Computed values

crystal	method	remark	result
gas-phase ligand exchange WH2Cp2 + AlCl3 → WH2CpCl + AlCpCl2	ωB97X-D3(BJ)	-	W–C interatomic distance for the bond that reacts in the first reactant 2.22 Å; Mayer bond order of the first reactant's reacting tungsten–carbon bond 2.46; first reactant's Hirshfeld charge on tungsten 0.17 e; internuclear distance of the reacting Al–Cl bond in the second reactant 2.07 Å; Mayer bond order of the reacting Al-Cl bond in the second reactant 1.27; q(Al) (Hirshfeld, second reactant) 0.54 e
gas-phase reaction MoO2(OH)2 → MoO2(OH) + OH	a collision-limit estimate on ωB97M-V//PBE0-D3(BJ)	not checked against measurements	upper-limit estimate of log10(k_∞ / s⁻¹) at T = 200 °C -30.2; upper-limit estimate of log10(k_∞ / s⁻¹) at T = 300 °C -21.7; upper-limit estimate of log10(k_∞ / s⁻¹) at T = 400 °C -15.8